Relaxed structures from a DFT study of interstitial He at the ⟨100⟩ edge dislocation in Ta (Im-3m)

They can include metastable forms and reference structures, such as a clean host or a free molecule. Learned potentials proposed many of the starting structures, and made any amorphous part.

The defect in the dipole's cell (HeTa408), relaxed in PBEsol with the first 202 atoms held:
409
Lattice="28.0768 0 0 0.112 27.8346 2.3206 0 0 9.2825" pbc="T T T"
Ta 1.74 1.215 2.318
Ta 5.327 1.472 2.318
Ta 8.729 1.502 2.318
Ta 14.313 3.249 2.318
Ta 27.883 3.274 2.318
Ta 3.347 3.497 2.319
Ta 10.697 3.538 2.317
Ta 7.019 3.828 2.317
Ta 16.106 5.436 2.319
Ta 19.435 5.353 2.319
Ta 22.764 5.365 2.319
Ta 26.097 5.458 2.318
Ta 1.37 5.593 2.318
Ta 12.763 5.572 2.317
Ta 4.778 5.749 2.321
Ta 9.258 5.774 2.313
Ta 17.836 7.697 2.318
Ta 21.106 7.659 2.319
Ta 24.381 7.711 2.319
Ta 14.589 7.81 2.318
Ta 27.636 7.831 2.318
Ta 2.739 8.019 2.319
Ta 11.427 8.005 2.315
Ta 5.71 8.284 2.317
Ta 8.484 8.375 2.315
Ta 19.503 10.005 2.319
Ta 22.727 10.01 2.32
Ta 16.317 10.117 2.317
Ta 25.921 10.127 2.32
Ta 0.963 10.323 2.319
Ta 13.211 10.316 2.317
Ta 4.005 10.595 2.318
Ta 10.188 10.617 2.316
Ta 7.082 10.804 2.316
Ta 2.404 12.882 2.318
Ta 11.787 12.89 2.317
Ta 5.515 13.109 2.318
Ta 8.672 13.114 2.316
Ta 3.933 15.4 2.317
Ta 10.266 15.406 2.318
Ta 7.101 15.495 2.317
Ta 5.497 17.825 2.317
Ta 8.721 17.83 2.318
Ta 7.118 20.176 2.318
Ta 5.461 22.47 2.318
Ta 8.789 22.482 2.318
Ta 7.131 24.783 2.318
Ta 5.442 27.041 2.318
Ta 8.841 27.06 2.318
Ta 3.553 1.359 4.638
Ta 10.469 1.425 4.638
Ta 7.043 1.525 4.638
Ta 1.551 3.376 4.639
Ta 12.562 3.352 4.638
Ta 5.207 3.688 4.639
Ta 8.789 3.801 4.638
Ta 21.1 5.344 4.639
Ta 17.769 5.387 4.64
Ta 24.431 5.407 4.639
Ta 14.436 5.5 4.639
Ta 27.765 5.52 4.638
Ta 11.097 5.629 4.637
Ta 3.053 5.663 4.64
Ta 6.778 5.936 4.645
Ta 16.206 7.748 4.639
Ta 19.47 7.666 4.639
Ta 22.744 7.674 4.64
Ta 26.014 7.767 4.639
Ta 1.161 7.909 4.639
Ta 12.992 7.902 4.637
Ta 4.266 8.111 4.638
Ta 9.918 8.076 4.635
Ta 7.119 8.6 4.637
Ta 17.903 10.046 4.639
Ta 21.115 9.994 4.641
Ta 24.33 10.056 4.641
Ta 14.75 10.207 4.638
Ta 27.495 10.216 4.64
Ta 2.487 10.444 4.639
Ta 11.692 10.442 4.636
Ta 5.509 10.768 4.638
Ta 8.679 10.779 4.637
Ta 0.867 12.76 4.639
Ta 13.315 12.758 4.638
Ta 3.943 13.016 4.638
Ta 10.246 13.026 4.637
Ta 7.096 13.143 4.637
Ta 2.367 15.309 4.639
Ta 5.514 15.464 4.637
Ta 8.687 15.472 4.638
Ta 3.894 17.779 4.637
Ta 7.109 17.841 4.638
Ta 10.322 17.789 4.639
Ta 5.48 20.161 4.638
Ta 8.754 20.169 4.639
Ta 7.124 22.491 4.639
Ta 5.441 24.76 4.639
Ta 8.823 24.775 4.639
Ta 3.726 26.98 4.638
Ta 10.546 27.007 4.639
Ta 7.143 27.07 4.639
Ta 1.74 1.215 6.959
Ta 5.327 1.472 6.959
Ta 8.729 1.501 6.959
Ta 14.313 3.249 6.96
Ta 27.883 3.274 6.959
Ta 3.347 3.497 6.96
Ta 10.697 3.538 6.958
Ta 7.019 3.828 6.959
Ta 16.106 5.436 6.96
Ta 19.435 5.353 6.96
Ta 22.764 5.365 6.96
Ta 26.097 5.458 6.959
Ta 1.37 5.593 6.959
Ta 12.763 5.572 6.958
Ta 4.778 5.749 6.962
Ta 9.258 5.774 6.954
Ta 17.836 7.697 6.96
Ta 21.106 7.659 6.961
Ta 24.381 7.711 6.96
Ta 14.589 7.81 6.959
Ta 27.636 7.831 6.959
Ta 2.739 8.019 6.96
Ta 11.427 8.005 6.956
Ta 5.71 8.284 6.958
Ta 8.484 8.375 6.956
Ta 19.503 10.005 6.96
Ta 22.727 10.01 6.962
Ta 16.317 10.117 6.959
Ta 25.921 10.127 6.961
Ta 0.963 10.323 6.96
Ta 13.211 10.316 6.958
Ta 4.005 10.595 6.959
Ta 10.188 10.617 6.957
Ta 7.082 10.804 6.958
Ta 2.404 12.882 6.959
Ta 11.787 12.89 6.958
Ta 5.515 13.109 6.959
Ta 8.672 13.114 6.957
Ta 3.933 15.4 6.958
Ta 10.266 15.406 6.959
Ta 7.101 15.495 6.958
Ta 5.497 17.825 6.958
Ta 8.721 17.83 6.959
Ta 7.118 20.176 6.959
Ta 5.461 22.47 6.96
Ta 8.789 22.482 6.959
Ta 7.131 24.783 6.959
Ta 5.442 27.041 6.959
Ta 8.841 27.06 6.96
Ta 3.553 1.359 9.279
Ta 10.469 1.425 9.279
Ta 7.043 1.525 9.279
Ta 1.551 3.376 9.28
Ta 12.562 3.352 9.279
Ta 5.206 3.688 9.28
Ta 8.789 3.801 9.279
Ta 21.1 5.343 9.28
Ta 17.769 5.387 9.281
Ta 24.431 5.407 9.279
Ta 14.436 5.5 9.28
Ta 27.765 5.52 9.279
Ta 11.097 5.629 9.277
Ta 3.053 5.663 9.281
Ta 6.778 5.936 9.285
Ta 16.206 7.748 9.28
Ta 19.47 7.666 9.28
Ta 22.744 7.674 9.281
Ta 26.014 7.767 9.28
Ta 1.161 7.909 9.28
Ta 12.992 7.902 9.277
Ta 4.266 8.111 9.279
Ta 9.918 8.076 9.276
Ta 7.119 8.6 9.277
Ta 17.903 10.046 9.279
Ta 21.115 9.994 9.281
Ta 24.33 10.056 9.282
Ta 14.75 10.207 9.279
Ta 27.495 10.216 9.28
Ta 2.487 10.444 9.28
Ta 11.692 10.442 9.277
Ta 5.509 10.768 9.279
Ta 8.679 10.779 9.277
Ta 0.867 12.76 9.28
Ta 13.315 12.758 9.279
Ta 3.943 13.016 9.279
Ta 10.246 13.026 9.278
Ta 7.096 13.143 9.278
Ta 2.367 15.309 9.279
Ta 5.514 15.464 9.278
Ta 8.687 15.472 9.279
Ta 3.894 17.779 9.278
Ta 7.109 17.841 9.278
Ta 10.322 17.789 9.28
Ta 5.48 20.161 9.279
Ta 8.754 20.169 9.28
Ta 7.125 22.491 9.279
Ta 5.441 24.76 9.28
Ta 8.823 24.775 9.28
Ta 3.726 26.98 9.279
Ta 10.546 27.007 9.279
Ta 7.143 27.07 9.279
Ta 19.391 0.774 2.314
Ta 22.781 0.782 2.314
Ta 15.946 0.927 2.317
Ta 26.227 0.944 2.318
Ta 12.3 1.249 2.317
Ta 17.72 3.104 2.317
Ta 21.094 3.051 2.321
Ta 24.468 3.12 2.317
Ta 21.123 12.338 2.321
Ta 17.958 12.427 2.319
Ta 24.291 12.431 2.32
Ta 14.853 12.637 2.318
Ta 27.404 12.638 2.319
Ta 19.55 14.714 2.32
Ta 22.712 14.715 2.32
Ta 16.444 14.946 2.32
Ta 25.822 14.946 2.32
Ta 0.82 15.19 2.318
Ta 13.377 15.196 2.318
Ta 21.138 17.001 2.32
Ta 18.043 17.219 2.319
Ta 24.234 17.219 2.32
Ta 15.011 17.514 2.319
Ta 27.272 17.508 2.319
Ta 2.309 17.702 2.318
Ta 11.905 17.712 2.319
Ta 19.719 19.427 2.32
Ta 22.568 19.432 2.319
Ta 16.762 19.818 2.321
Ta 25.534 19.811 2.319
Ta 0.612 20.003 2.319
Ta 13.617 20.017 2.319
Ta 3.85 20.121 2.318
Ta 10.383 20.134 2.318
Ta 18.762 22.047 2.324
Ta 23.564 22.042 2.315
He 21.165 22.064 2.324
Ta 26.885 22.237 2.32
Ta 15.436 22.254 2.319
Ta 2.144 22.38 2.32
Ta 12.105 22.396 2.318
Ta 21.178 24.015 2.32
Ta 17.444 24.327 2.32
Ta 24.899 24.321 2.319
Ta 0.361 24.564 2.319
Ta 13.892 24.587 2.318
Ta 3.762 24.717 2.318
Ta 10.504 24.735 2.318
Ta 19.494 26.332 2.32
Ta 22.884 26.336 2.319
Ta 15.876 26.62 2.319
Ta 26.485 26.617 2.319
Ta 1.987 26.887 2.318
Ta 12.267 26.925 2.317
Ta 17.685 0.843 4.639
Ta 21.086 0.759 4.64
Ta 24.488 0.854 4.64
Ta 14.147 1.073 4.639
Ta 28.012 1.079 4.639
Ta 19.404 3.065 4.639
Ta 22.784 3.074 4.639
Ta 16.025 3.167 4.639
Ta 26.162 3.185 4.639
Ta 19.536 12.365 4.641
Ta 22.71 12.367 4.643
Ta 16.397 12.521 4.639
Ta 25.857 12.524 4.64
Ta 21.13 14.691 4.644
Ta 17.984 14.813 4.645
Ta 24.28 14.813 4.645
Ta 14.912 15.073 4.639
Ta 27.358 15.072 4.639
Ta 11.83 15.313 4.638
Ta 19.559 17.07 4.644
Ta 22.717 17.069 4.645
Ta 16.54 17.386 4.643
Ta 25.741 17.384 4.641
Ta 0.738 17.613 4.641
Ta 13.472 17.62 4.641
Ta 21.142 19.264 4.611
Ta 23.993 19.745 4.631
Ta 18.299 19.75 4.633
Ta 15.214 19.922 4.644
Ta 27.088 19.913 4.643
Ta 2.224 20.065 4.641
Ta 12.007 20.079 4.641
Ta 17.071 22.197 4.647
Ta 25.247 22.18 4.647
Ta 0.481 22.314 4.64
Ta 13.765 22.33 4.639
Ta 3.798 22.428 4.641
Ta 10.451 22.446 4.639
Ta 19.362 24.073 4.615
Ta 22.995 24.076 4.614
Ta 15.62 24.494 4.636
Ta 26.708 24.473 4.636
Ta 2.07 24.651 4.64
Ta 12.192 24.673 4.639
Ta 21.189 26.298 4.65
Ta 17.723 26.432 4.626
Ta 24.654 26.441 4.627
Ta 0.214 26.764 4.639
Ta 14.043 26.791 4.639
Ta 21.179 21.899 5.234
Ta 19.392 0.774 6.965
Ta 22.782 0.782 6.965
Ta 15.946 0.927 6.961
Ta 26.226 0.944 6.962
Ta 12.299 1.25 6.96
Ta 21.094 3.05 6.958
Ta 17.721 3.104 6.961
Ta 24.468 3.12 6.961
Ta 21.123 12.344 6.961
Ta 17.958 12.43 6.96
Ta 24.291 12.434 6.961
Ta 14.852 12.635 6.959
Ta 27.405 12.636 6.96
Ta 19.555 14.731 6.961
Ta 22.706 14.732 6.961
Ta 16.442 14.944 6.961
Ta 25.824 14.944 6.961
Ta 0.823 15.188 6.96
Ta 13.374 15.193 6.96
Ta 21.138 17.052 6.961
Ta 18.051 17.23 6.961
Ta 24.227 17.228 6.96
Ta 15.017 17.508 6.961
Ta 27.266 17.503 6.96
Ta 2.308 17.702 6.959
Ta 11.905 17.711 6.96
Ta 19.757 19.552 6.963
Ta 22.538 19.552 6.96
Ta 16.784 19.811 6.961
Ta 25.515 19.803 6.962
Ta 0.61 19.995 6.96
Ta 13.62 20.007 6.96
Ta 3.85 20.121 6.959
Ta 10.382 20.134 6.959
Ta 18.803 22.109 6.958
Ta 23.529 22.099 6.966
Ta 26.889 22.235 6.961
Ta 15.431 22.251 6.961
Ta 2.141 22.379 6.961
Ta 12.108 22.395 6.959
Ta 21.18 24.077 6.962
Ta 17.43 24.363 6.961
Ta 24.91 24.356 6.96
Ta 0.356 24.569 6.96
Ta 13.898 24.592 6.96
Ta 3.762 24.717 6.96
Ta 10.504 24.735 6.96
Ta 19.448 26.36 6.96
Ta 22.93 26.365 6.96
Ta 15.884 26.627 6.96
Ta 26.477 26.623 6.96
Ta 1.988 26.885 6.959
Ta 12.266 26.923 6.959
Ta 21.168 21.899 8.69
Ta 17.681 0.835 9.281
Ta 21.086 0.759 9.281
Ta 24.492 0.847 9.281
Ta 14.148 1.073 9.281
Ta 28.01 1.078 9.28
Ta 19.407 3.061 9.281
Ta 22.781 3.069 9.28
Ta 16.025 3.167 9.28
Ta 26.162 3.185 9.28
Ta 19.536 12.365 9.28
Ta 22.71 12.367 9.281
Ta 16.397 12.52 9.279
Ta 25.857 12.525 9.281
Ta 21.13 14.691 9.278
Ta 17.983 14.813 9.277
Ta 24.28 14.813 9.277
Ta 14.912 15.073 9.281
Ta 27.358 15.072 9.281
Ta 11.83 15.313 9.28
Ta 19.559 17.07 9.277
Ta 22.717 17.068 9.277
Ta 16.539 17.387 9.28
Ta 25.741 17.384 9.279
Ta 0.738 17.613 9.279
Ta 13.472 17.62 9.279
Ta 21.143 19.263 9.31
Ta 18.3 19.749 9.291
Ta 23.993 19.748 9.291
Ta 15.214 19.923 9.278
Ta 27.089 19.912 9.279
Ta 2.224 20.064 9.279
Ta 12.008 20.079 9.278
Ta 17.073 22.196 9.275
Ta 25.25 22.18 9.274
Ta 0.483 22.314 9.282
Ta 13.766 22.331 9.281
Ta 3.798 22.428 9.28
Ta 10.451 22.446 9.278
Ta 19.359 24.074 9.308
Ta 22.992 24.074 9.308
Ta 15.622 24.494 9.284
Ta 26.709 24.473 9.284
Ta 2.07 24.652 9.281
Ta 12.192 24.673 9.28
Ta 21.189 26.298 9.271
Ta 17.723 26.433 9.295
Ta 24.654 26.44 9.295
Ta 0.214 26.764 9.28
Ta 14.044 26.792 9.28

The defect in the dipole's cell (HeTa408), relaxed in PBEsol with the first 202 atoms held:
409
Lattice="28.0768 0 0 0.112 27.8346 2.3206 0 0 9.2825" pbc="T T T"
Ta 1.74 1.215 2.318
Ta 5.327 1.472 2.318
Ta 8.729 1.502 2.318
Ta 27.883 3.274 2.318
Ta 3.347 3.497 2.319
Ta 10.697 3.538 2.317
Ta 7.019 3.828 2.317
Ta 16.106 5.436 2.319
Ta 19.435 5.353 2.319
Ta 22.764 5.365 2.319
Ta 26.097 5.458 2.318
Ta 1.37 5.593 2.318
Ta 12.763 5.572 2.317
Ta 4.778 5.749 2.321
Ta 9.258 5.774 2.313
Ta 17.836 7.697 2.318
Ta 21.106 7.659 2.319
Ta 24.381 7.711 2.319
Ta 14.589 7.81 2.318
Ta 27.636 7.831 2.318
Ta 2.739 8.019 2.319
Ta 11.427 8.005 2.315
Ta 5.71 8.284 2.317
Ta 8.484 8.375 2.315
Ta 19.503 10.005 2.319
Ta 22.727 10.01 2.32
Ta 16.317 10.117 2.317
Ta 25.921 10.127 2.32
Ta 0.963 10.323 2.319
Ta 13.211 10.316 2.317
Ta 4.005 10.595 2.318
Ta 10.188 10.617 2.316
Ta 7.082 10.804 2.316
Ta 27.404 12.641 2.318
Ta 2.404 12.882 2.318
Ta 11.787 12.89 2.317
Ta 5.515 13.109 2.318
Ta 8.672 13.114 2.316
Ta 3.933 15.4 2.317
Ta 10.266 15.406 2.318
Ta 7.101 15.495 2.317
Ta 5.497 17.825 2.317
Ta 8.721 17.83 2.318
Ta 3.844 20.124 2.318
Ta 7.118 20.176 2.318
Ta 5.461 22.47 2.318
Ta 8.789 22.482 2.318
Ta 3.756 24.713 2.319
Ta 7.131 24.783 2.318
Ta 5.442 27.041 2.318
Ta 8.841 27.06 2.318
Ta 3.553 1.359 4.638
Ta 10.469 1.425 4.638
Ta 7.043 1.525 4.638
Ta 1.551 3.376 4.639
Ta 12.562 3.352 4.638
Ta 5.207 3.688 4.639
Ta 8.789 3.801 4.638
Ta 21.1 5.344 4.639
Ta 17.769 5.387 4.64
Ta 24.431 5.407 4.639
Ta 14.436 5.5 4.639
Ta 27.765 5.52 4.638
Ta 11.097 5.629 4.637
Ta 3.053 5.663 4.64
Ta 6.778 5.936 4.645
Ta 16.206 7.748 4.639
Ta 19.47 7.666 4.639
Ta 22.744 7.674 4.64
Ta 26.014 7.767 4.639
Ta 1.161 7.909 4.639
Ta 12.992 7.902 4.637
Ta 4.266 8.111 4.638
Ta 9.918 8.076 4.635
Ta 7.119 8.6 4.637
Ta 17.903 10.046 4.639
Ta 21.115 9.994 4.641
Ta 24.33 10.056 4.641
Ta 14.75 10.207 4.638
Ta 27.495 10.216 4.64
Ta 2.487 10.444 4.639
Ta 11.692 10.442 4.636
Ta 5.509 10.768 4.638
Ta 8.679 10.779 4.637
Ta 0.867 12.76 4.639
Ta 3.943 13.016 4.638
Ta 10.246 13.026 4.637
Ta 7.096 13.143 4.637
Ta 2.367 15.309 4.639
Ta 5.514 15.464 4.637
Ta 8.687 15.472 4.638
Ta 3.894 17.779 4.637
Ta 7.109 17.841 4.638
Ta 5.48 20.161 4.638
Ta 8.754 20.169 4.639
Ta 3.793 22.427 4.64
Ta 7.124 22.491 4.639
Ta 5.441 24.76 4.639
Ta 8.823 24.775 4.639
Ta 3.726 26.98 4.638
Ta 7.143 27.07 4.639
Ta 1.74 1.215 6.959
Ta 5.327 1.472 6.959
Ta 8.729 1.501 6.959
Ta 27.883 3.274 6.959
Ta 3.347 3.497 6.96
Ta 10.697 3.538 6.958
Ta 7.019 3.828 6.959
Ta 16.106 5.436 6.96
Ta 19.435 5.353 6.96
Ta 22.764 5.365 6.96
Ta 26.097 5.458 6.959
Ta 1.37 5.593 6.959
Ta 12.763 5.572 6.958
Ta 4.778 5.749 6.962
Ta 9.258 5.774 6.954
Ta 17.836 7.697 6.96
Ta 21.106 7.659 6.961
Ta 24.381 7.711 6.96
Ta 14.589 7.81 6.959
Ta 27.636 7.831 6.959
Ta 2.739 8.019 6.96
Ta 11.427 8.005 6.956
Ta 5.71 8.284 6.958
Ta 8.484 8.375 6.956
Ta 19.503 10.005 6.96
Ta 22.727 10.01 6.962
Ta 16.317 10.117 6.959
Ta 25.921 10.127 6.961
Ta 0.963 10.323 6.96
Ta 13.211 10.316 6.958
Ta 4.005 10.595 6.959
Ta 10.188 10.617 6.957
Ta 7.082 10.804 6.958
Ta 27.404 12.641 6.96
Ta 2.404 12.882 6.959
Ta 11.787 12.89 6.958
Ta 5.515 13.109 6.959
Ta 8.672 13.114 6.957
Ta 3.933 15.4 6.958
Ta 10.266 15.406 6.959
Ta 7.101 15.495 6.958
Ta 5.497 17.825 6.958
Ta 8.721 17.83 6.959
Ta 3.844 20.124 6.959
Ta 7.118 20.176 6.959
Ta 5.461 22.47 6.96
Ta 8.789 22.482 6.959
Ta 3.756 24.713 6.96
Ta 7.131 24.783 6.959
Ta 5.442 27.041 6.959
Ta 8.841 27.06 6.96
Ta 3.553 1.359 9.279
Ta 10.469 1.425 9.279
Ta 7.043 1.525 9.279
Ta 1.551 3.376 9.28
Ta 12.562 3.352 9.279
Ta 5.206 3.688 9.28
Ta 8.789 3.801 9.279
Ta 21.1 5.343 9.28
Ta 17.769 5.387 9.281
Ta 24.431 5.407 9.279
Ta 14.436 5.5 9.28
Ta 27.765 5.52 9.279
Ta 11.097 5.629 9.277
Ta 3.053 5.663 9.281
Ta 6.778 5.936 9.285
Ta 16.206 7.748 9.28
Ta 19.47 7.666 9.28
Ta 22.744 7.674 9.281
Ta 26.014 7.767 9.28
Ta 1.161 7.909 9.28
Ta 12.992 7.902 9.277
Ta 4.266 8.111 9.279
Ta 9.918 8.076 9.276
Ta 7.119 8.6 9.277
Ta 17.903 10.046 9.279
Ta 21.115 9.994 9.281
Ta 24.33 10.056 9.282
Ta 14.75 10.207 9.279
Ta 27.495 10.216 9.28
Ta 2.487 10.444 9.28
Ta 11.692 10.442 9.277
Ta 5.509 10.768 9.279
Ta 8.679 10.779 9.277
Ta 0.867 12.76 9.28
Ta 3.943 13.016 9.279
Ta 10.246 13.026 9.278
Ta 7.096 13.143 9.278
Ta 2.367 15.309 9.279
Ta 5.514 15.464 9.278
Ta 8.687 15.472 9.279
Ta 3.894 17.779 9.278
Ta 7.109 17.841 9.278
Ta 5.48 20.161 9.279
Ta 8.754 20.169 9.28
Ta 3.793 22.427 9.28
Ta 7.125 22.491 9.279
Ta 5.441 24.76 9.28
Ta 8.823 24.775 9.28
Ta 3.726 26.98 9.279
Ta 7.143 27.07 9.279
Ta 19.377 0.77 2.319
Ta 22.78 0.817 2.319
Ta 15.962 0.904 2.318
Ta 26.268 0.985 2.319
Ta 12.33 1.229 2.318
Ta 17.71 3.097 2.318
Ta 21.089 3.058 2.319
Ta 24.463 3.128 2.318
Ta 14.312 3.242 2.318
Ta 21.132 12.348 2.321
Ta 17.964 12.413 2.32
Ta 24.292 12.448 2.32
Ta 14.846 12.62 2.317
Ta 19.561 14.706 2.323
Ta 22.712 14.759 2.324
Ta 16.422 14.894 2.323
Ta 25.802 14.969 2.32
Ta 0.809 15.194 2.318
Ta 13.357 15.187 2.317
Ta 21.139 17.045 2.325
Ta 17.984 17.127 2.322
Ta 24.171 17.294 2.323
Ta 14.968 17.489 2.317
Ta 27.237 17.51 2.321
Ta 2.3 17.7 2.317
Ta 11.886 17.715 2.319
Ta 19.574 19.291 2.289
Ta 22.417 19.668 2.313
Ta 16.715 19.836 2.307
Ta 25.48 19.824 2.325
Ta 0.598 19.982 2.32
Ta 13.604 20.016 2.319
Ta 10.379 20.142 2.319
Ta 23.582 22.113 2.326
Ta 26.897 22.233 2.319
Ta 15.412 22.281 2.326
Ta 2.134 22.367 2.32
Ta 12.11 22.406 2.317
Ta 17.664 24.138 2.29
Ta 21.309 24.051 2.297
Ta 24.992 24.387 2.315
Ta 0.372 24.565 2.319
Ta 13.906 24.598 2.315
Ta 10.511 24.739 2.318
Ta 19.491 26.313 2.329
Ta 22.944 26.395 2.305
Ta 15.992 26.513 2.306
Ta 26.542 26.659 2.318
Ta 1.997 26.887 2.317
Ta 12.281 26.925 2.317
Ta 19.432 21.926 2.906
Ta 17.68 0.813 4.644
Ta 21.076 0.766 4.645
Ta 24.505 0.876 4.642
Ta 14.193 1.028 4.64
Ta 28.037 1.1 4.64
Ta 19.399 3.058 4.638
Ta 22.775 3.081 4.641
Ta 16.018 3.161 4.64
Ta 26.162 3.196 4.639
Ta 19.547 12.36 4.64
Ta 22.717 12.383 4.641
Ta 16.397 12.504 4.638
Ta 25.853 12.536 4.639
Ta 13.308 12.745 4.638
Ta 21.136 14.714 4.64
Ta 17.987 14.78 4.64
Ta 24.264 14.858 4.64
Ta 14.887 15.044 4.639
Ta 27.344 15.077 4.639
Ta 11.816 15.307 4.639
Ta 19.553 17.068 4.64
Ta 22.652 17.165 4.639
Ta 16.477 17.314 4.639
Ta 25.694 17.402 4.639
Ta 0.719 17.608 4.638
Ta 13.443 17.614 4.639
Ta 10.311 17.787 4.639
Ta 20.934 19.511 4.638
Ta 18.151 19.616 4.64
Ta 23.913 19.723 4.641
Ta 15.181 19.902 4.639
Ta 27.071 19.906 4.639
Ta 2.217 20.056 4.638
Ta 12 20.09 4.638
Ta 21.838 22.055 4.644
Ta 17.113 22.184 4.636
Ta 25.228 22.157 4.64
Ta 0.48 22.304 4.639
Ta 13.779 22.335 4.639
Ta 10.45 22.457 4.638
Ta 19.504 24.094 4.641
Ta 23.201 24.289 4.639
Ta 15.699 24.468 4.639
Ta 26.723 24.474 4.639
Ta 2.074 24.647 4.639
Ta 12.206 24.678 4.639
Ta 17.742 26.398 4.639
Ta 21.233 26.355 4.639
Ta 24.747 26.547 4.64
Ta 0.235 26.767 4.638
Ta 14.112 26.753 4.639
Ta 10.548 27.008 4.639
Ta 19.421 21.927 6.372
Ta 19.379 0.77 6.961
Ta 22.783 0.808 6.961
Ta 15.959 0.897 6.96
Ta 26.265 0.984 6.96
Ta 12.33 1.229 6.959
Ta 17.712 3.093 6.96
Ta 21.086 3.053 6.96
Ta 24.463 3.128 6.96
Ta 14.312 3.242 6.959
Ta 21.132 12.348 6.96
Ta 17.964 12.413 6.959
Ta 24.292 12.449 6.96
Ta 14.846 12.62 6.958
Ta 19.561 14.707 6.957
Ta 22.712 14.759 6.956
Ta 16.422 14.894 6.956
Ta 25.802 14.969 6.96
Ta 0.809 15.194 6.96
Ta 13.358 15.188 6.96
Ta 21.139 17.045 6.956
Ta 17.985 17.128 6.957
Ta 24.171 17.294 6.955
Ta 14.968 17.489 6.961
Ta 27.237 17.51 6.958
Ta 2.3 17.7 6.958
Ta 11.885 17.715 6.958
Ta 19.575 19.291 6.99
Ta 22.416 19.671 6.966
Ta 16.716 19.836 6.973
Ta 25.481 19.824 6.955
Ta 0.598 19.982 6.958
Ta 13.605 20.017 6.959
Ta 10.38 20.142 6.957
Ta 23.586 22.113 6.954
Ta 26.898 22.233 6.96
Ta 15.414 22.28 6.952
Ta 2.134 22.367 6.959
Ta 12.111 22.406 6.959
Ta 21.309 24.049 6.984
Ta 17.659 24.14 6.989
Ta 24.993 24.388 6.963
Ta 0.372 24.566 6.96
Ta 13.907 24.597 6.962
Ta 10.511 24.739 6.959
Ta 19.492 26.313 6.95
Ta 22.944 26.396 6.975
Ta 15.991 26.515 6.972
Ta 26.542 26.659 6.961
Ta 1.997 26.887 6.959
Ta 12.281 26.925 6.959
Ta 17.679 0.814 9.275
Ta 21.075 0.766 9.277
Ta 24.506 0.876 9.28
Ta 14.193 1.028 9.28
Ta 28.037 1.1 9.28
Ta 19.399 3.058 9.283
Ta 22.776 3.081 9.279
Ta 16.018 3.161 9.279
Ta 26.162 3.196 9.28
Ta 19.545 12.354 9.281
Ta 22.718 12.38 9.282
Ta 16.396 12.501 9.279
Ta 25.853 12.538 9.281
Ta 13.309 12.748 9.279
Ta 21.14 14.695 9.281
Ta 17.98 14.764 9.281
Ta 24.264 14.858 9.281
Ta 14.89 15.048 9.28
Ta 27.34 15.08 9.28
Ta 11.817 15.308 9.28
Ta 19.552 17.018 9.281
Ta 22.668 17.144 9.281
Ta 16.476 17.314 9.28
Ta 25.701 17.408 9.28
Ta 0.718 17.609 9.28
Ta 13.437 17.62 9.28
Ta 10.31 17.788 9.28
Ta 21.003 19.358 9.28
Ta 18.151 19.527 9.281
Ta 23.945 19.728 9.281
Ta 15.171 19.914 9.28
Ta 27.07 19.915 9.28
Ta 2.215 20.055 9.28
Ta 11.997 20.098 9.28
Ta 21.893 21.964 9.277
He 19.517 22.082 9.28
Ta 17.089 22.155 9.283
Ta 25.22 22.16 9.282
Ta 0.483 22.304 9.281
Ta 13.78 22.336 9.279
Ta 10.447 22.457 9.279
Ta 19.5 24.032 9.281
Ta 23.182 24.249 9.281
Ta 15.71 24.436 9.28
Ta 26.728 24.47 9.281
Ta 2.074 24.647 9.28
Ta 12.202 24.672 9.279
Ta 21.184 26.322 9.28
Ta 17.79 26.372 9.281
Ta 24.752 26.536 9.282
Ta 14.101 26.75 9.28
Ta 0.234 26.768 9.28
Ta 10.549 27.009 9.279
